With ωB97M-V/SMD//B3LYP-D4, we obtain for the third transition state in the aqueous cleavage of the Zr-N bond of Zr(OH)3-NHZr(OH)3 (a cluster model of the oxidised surface of a nitride of Zr) by H2O2 (keeping its O-O bond) (3 further explicit waters, etchant at 1 mol/L, a path on which the metal first binds the new group; at this point: H transfer) a Zr-N Wiberg bond order (bond to the leaving group) of 0.38, an intrinsic atomic orbital charge on the central Zr of 1.67 e and an intrinsic atomic orbital charge on the leaving N of -0.97 e.